Computed values

| formula | space group | system | method | remark | result |
|---|---|---|---|---|---|
| (1 0 1)-oriented tetragonal Mo8W surface | I4/mmm | 8.9 Å thick | optPBE-vdW | - | workfunction 4.06 eV |
| SrIr2CuGa4 | R-3m | (11-20) surface, 8.5 Å film | HSE06 | doubtful | density of states within about 0.2 eV of the Fermi energy 0.288 states/eV per atom |
| Mg3Cd3S4Te2 | P3m1 | neutral Cd vacancy (next to 3 S and 1 Te), 48-atom cell, from the pure elements | r²SCAN+D4 | doubtful: it includes the strain energy of another functional's geometry | formation enthalpy 3.13 eV |
| Cd2SnSe2S2 | P1 | - | PET-OMAD-S (machine-learned potential) | - | volume 26.2 Å3/atom |
| Ba2IrPdIn4 | Amm2 | (010) surface, 11.3 Å film | SCAN+rVV10 | - | workfunction 3.53 eV |
| orthorhombic Cu2GeS3 | Imm2 | Si_{Cu}, substitution level 1/10 | r²SCAN+SOC | - | density of states within about 0.4 eV of the Fermi energy 0.172 states/eV per atom |
| orthorhombic ordered Cs0.5Rb0.5CO | Cmcm | - | MS-B86bl | - | theoretical E_gap 2.70 eV |
| hexagonal Hg3Eu | P63/mmc | - | MGGAC | not the ground state | theoretical E_gap 0.00 eV |